{"compound": "RbAgH2Br4", "space_group": "I222", "method": "GGA-PBEsol", "heat of formation [eV per atom]": -0.8}
{"compound": "CaZnPtGe₂", "space_group": "I-4m2", "method": "GGA-PBEsol", "heat of formation [eV per atom]": -0.6}